Simulation summary

1. La2Ir4BiSb3 in P-4m2: r²SCAN n(Sb 5p) per atom summed over filled states 3.3, EF-referenced center of mass of the occupied Sb 5p partial DOS -4.32 eV